DFT-PBEsol predicts that a neutral Te vacancy (site 2 of 4) in Cd4ZnSTe4 (Cm) (30-atom cell, from the pure elements) has a formation energy E_f of 2.19 eV. DFT-PBEsol predicts that a neutral cobalt-on-ytterbium antisite in YbCo₂ (Fd3̄m) (24-site supercell, μ_Co at the Co-rich limit) (remark: doubtful) has a formation energy E_f of 1.04 eV. MACE-MPA-0+D3(BJ) (machine-learned potential) gives a neutral oxygen interstitial defect in Cd₆ZnTe₇ (R3m) (42-atom cell, chemical potentials of the pure elements) a formation energy E_f of -0.77 eV. DFT-PBEsol predicts that a neutral Ga interstitial in Ga6AlAs6Sb (R3m) (42-atom cell, from the pure elements) has a formation energy E_f of 2.01 eV. DFT-r2SCAN predicts that a neutral tellurium vacancy (site 5 of 5) in La₄SbTe₇ (P4̄m2) (24-atom cell, chemical potentials of the pure elements) has a formation energy E_f of 3.65 eV. r2SCAN+SOC predicts that a neutral molybdenum vacancy in W₃Mo (I4/mmm) (32-site supercell, μ_W at the W-rich limit) has a formation energy E_f of 3.66 eV. MACE-MPA-0+D3(BJ) (machine-learned potential) gives a neutral rubidium vacancy (site 1 of 2) in Rb₃LaCl₆ (R3̄) (30-atom cell, chemical potentials of the pure elements) a formation energy E_f of 3.78 eV. DFT-PBEsol predicts that a neutral sulfur vacancy in gersdorffite (nickel arsenide sulfide) (P2₁3) (24-atom cell, chemical potentials of the pure elements) has a formation energy E_f of 2.10 eV. DFT-r2SCAN predicts that a neutral copper vacancy (next to 12 Cu) in Cu₇In (Fm3̄m) (32-site supercell, μ_In at the In-rich limit) has a formation energy E_f of 1.21 eV. r2SCAN-L predicts that a neutral germanium self-interstitial in hexagonal Nb₅Ge₃ (32-site supercell, μ_Ge at the Ge-rich limit) (remark: doubtful: it includes the strain energy of another functional's geometry) has a formation energy E_f of -0.70 eV. TPSS gives a neutral Si vacancy (site 2 of 5) in GeSi4 (I-4m2) (50-atom cell, Si-rich) (remark: doubtful: it includes the strain energy of another functional's geometry) a formation energy E_f of 3.62 eV. r2SCAN+rVV10 gives a neutral germanium-on-silicon antisite in SnSiGe₂ (P4̄m2) (32-atom cell, chemical potentials of the pure elements) a formation energy E_f of -0.09 eV. MACE-MPA-0 (machine-learned potential) predicts that a neutral Te vacancy (site 3 of 3) in Cu2GeTe3 (Fdd2) (24-atom cell, from the pure elements) has a formation energy E_f of 1.27 eV. vdW-DF2 predicts that a neutral barium vacancy in BaLa₂FeS₅ (I4/mcm) (36-atom cell, chemical potentials of the pure elements) (remark: doubtful: it includes the strain energy of another functional's geometry) has a formation energy E_f of 5.26 eV. DFT-PBEsol predicts that a neutral oxygen vacancy (next to 1 Ta) in ferrous tantalate (FeTa₂O₆) (C2/m) (36-atom cell, chemical potentials of the pure elements) has a formation energy E_f of 5.67 eV. rev-vdW-DF2 predicts that a neutral silicon-on-copper antisite in BaCuSi (P2₁3) (24-atom cell, chemical potentials of the pure elements) (remark: doubtful: it includes the strain energy of another functional's geometry) has a formation energy E_f of 0.01 eV. DFT (LDA) predicts that a neutral phosphorus vacancy (next to 4 Al) in GaAl₃P₄ (Amm2) (32-atom cell, chemical potentials of the pure elements) (remark: doubtful: it includes the strain energy of another functional's geometry) has a formation energy E_f of 4.29 eV. DFT-PBEsol gives a neutral N interstitial in Sc6SbAs3S2 (P-1) (36-atom cell, from the pure elements) a formation energy E_f of 0.66 eV. DFT-HSE06 predicts that a neutral zinc vacancy (4-fold site) in LaZn₃Si (I4mm) (25-atom cell, chemical potentials of the pure elements) (remark: doubtful: it includes the strain energy of another functional's geometry) has a formation energy E_f of 1.43 eV. rev-vdW-DF2 gives a neutral Se vacancy (next to 2 Pd and 1 Sn) in a sheet of PdSnSe4 (36-atom cell, from the pure elements) (remark: doubtful: it includes the strain energy of another functional's geometry) a formation energy E_f of 1.16 eV. DFT-r2SCAN gives a neutral manganese vacancy (site 1 of 2) in ZnMn₂SnO₆ (R3) (40-atom cell, chemical potentials of the pure elements) a formation energy E_f of 4.06 eV. WC gives a neutral bromine vacancy (site 1 of 2) in Rb₂WClBr₅ (I4mm) (36-atom cell, chemical potentials of the pure elements) (remark: doubtful: it includes the strain energy of another functional's geometry) a formation energy E_f of 2.88 eV. DFT-PBEsol gives a neutral oxygen vacancy (4-fold site) in SrMgS₂O₈ (R3̄) (48-atom cell, chemical potentials of the pure elements) a formation energy E_f of 2.98 eV. PET-MAD-S 1.6 (machine-learned potential) gives a neutral nitrogen vacancy in Zr₅C₃N₂ (R3̄m) (40-atom cell, chemical potentials of the pure elements) a formation energy E_f of 3.52 eV. PET-OMAD-S (machine-learned potential) gives a neutral In-on-Pd antisite in Pd2ZnIn (P4/mmm) (32-atom cell, from the pure elements) a formation energy E_f of 1.54 eV. DFT-PBEsol gives a neutral ruthenium-on-titanium antisite (site 3 of 3) in Ti₃Ta₂NbRu₆ (I4mm) (24-atom cell, chemical potentials of the pure elements) a formation energy E_f of 1.64 eV. mBEEF predicts that a neutral titanium vacancy (site 1 of 2) in Ti₄AlSiC₂ (P6̄m2) (32-atom cell, chemical potentials of the pure elements) (remark: doubtful: it includes the strain energy of another functional's geometry) has a formation energy E_f of 5.21 eV. MACE-MPA-0 (machine-learned potential) predicts that a neutral niobium vacancy in YNbAsO (P4/nmm) (32-atom cell, chemical potentials of the pure elements) has a formation energy E_f of 0.29 eV. DFT-r2SCAN gives a neutral arsenic vacancy (site 1 of 6) in Al₇As₆Sb (R3m) (42-atom cell, chemical potentials of the pure elements) a formation energy E_f of 4.47 eV. r2SCAN+SOC gives a neutral boron interstitial defect in V₂Pd₂C (R3̄m) (35-atom cell, chemical potentials of the pure elements) (remark: doubtful: it includes the strain energy of another functional's geometry) a formation energy E_f of -0.29 eV. DFT-HSE06 gives a neutral calcium-on-rhodium antisite in CaRh₃O₄ (Pm3̄n) (32-atom cell, chemical potentials of the pure elements) (remark: doubtful: it includes the strain energy of another functional's geometry) a formation energy E_f of -2.54 eV. SevenNet-0 (machine-learned potential) predicts that a neutral magnesium-on-tin antisite (site 3 of 3) in MgLa₂Pt₃Sn₄ (P4̄m2) (30-atom cell, chemical potentials of the pure elements) has a formation energy E_f of 0.73 eV.